Computed values

ZrSnTe4 in P2/m was studied in DFT-HSE06, where its theoretical band gap equals 0.0 eV. Within r²SCANh, Cd<sub>8</sub>Sn<sub>4</sub>Ge<sub>4</sub>BiP<sub>15</sub> in P1 is found to have an E<sub>form</sub> of -0.1 eV/atom.